| Compound | Symmetry | System | measured | Functional | Remark | Result |
|---|---|---|---|---|---|---|
| InS₃ | C2 | - | - | HSE | - | theoretical E_g^dir 1.97 eV; density ρ 2.98 g/cc; energy above the convex hull of competing phases 92 meV atom⁻¹ |
| Sr₂AgO₃ | Immm | - | - | r2SCAN+rVV10, from the optical spectrum | - | ω_p,intra 2.74 eV |
| CsBiMo₂O₈ | P-3m1 | - | - | HSE | - | theoretical bandgap energy 4.70 eV |
| γ-Si₃N₄ | - | - | density = 3.93 g/cm³ (γ, powder, X-ray density, X-ray diffraction); Si3N4 (hexagonal): cohesive energy = 5.93 eV per atom (atomization energy from thermochemical data at 298 K) | r²SCAN | - | density ρ 4.03 g/cc; energy above the convex hull of competing phases 161 meV atom⁻¹; cohesive energy per atom 5.86 eV atom⁻¹ |
| orthorhombic SmCrO₃ | - | - | - | r²SCAN | 4f moments left out | magnetic moment per atom 0.00 Bohr magnetons per atom |
| pyrochlore Sc2Si2O7 | Fd-3m | - | - | HSE | - | theoretical bandgap energy 5.67 eV |
| beta-Li₂TiO₃ | C2/c | - | - | HSE06, of the electrons alone, at long wavelengths | - | Δn 0.271; optical index n 2.015 |
| CuNb2Se4 | P3m1 | - | - | isotropic Eliashberg theory in r2SCAN | - | isotropic Migdal–Eliashberg critical temperature 7.6 K |
| MgNiIn₂ | Cmcm | - | - | r²SCAN | - | density ρ 6.78 g/cc; energy above the convex hull of competing phases 16 meV atom⁻¹; cohesive energy per atom 2.97 eV atom⁻¹; DOS at the Fermi level 0.34 per eV per atom |
| monoclinic PdSe₂ | - | - | PdSe2 (distorted pyrite-type orthorhombic, Pbca): density = 6.77 g/cm³ | optB86b-vdW | - | density ρ 7.23 g/cc; energy above the convex hull of competing phases 9 meV atom⁻¹; DOS at the Fermi level 0.22 per eV per atom |
| KCu₂Hg₄ | P4/mmm | - | - | r2SCAN+rVV10 | - | hyperbolic bandwidth 1.23 eV; chroma C* 5; CIELAB L* 90; a* (redness/greenness) -1; b* (yellowness/blueness) 5; lowest principal plasma energy 2.20 eV |
| LiSCN | Pnma | - | - | r²SCAN | - | magnetic moment per atom 0.00 Bohr magnetons per atom |
| PtBeSi | Pnma | wavelength: 633, thickness: 10 | - | GGA-PBE | - | chroma C* 4; fraction of incident solar radiation absorbed by a flat surface 50 %; visible light transmittance of a film 10 nm thick 21 %; hyperbolic bandwidth 0.01 eV; reflectance difference between polarizations at 633 nm 14 points |
| Pd₂AgH₂ | I4/mmm | - | - | r2SCAN with the coupling to phonons | - | r2SCAN Sommerfeld coefficient 2.39 mJ/(mol K²) |
| PmErCl6 | P-6 | - | - | PBEsol, quasi-harmonic to first order | - | α_L (directional mean, 300 K, PBEsol) 20.6 ppm/°C; thermodynamic Gruneisen parameter γ_th from PBEsol at room temperature 1.40 |
| AgBiBr4 | Imma | - | - | r2SCAN+rVV10 | - | electron effective mass m* 0.57 m0 |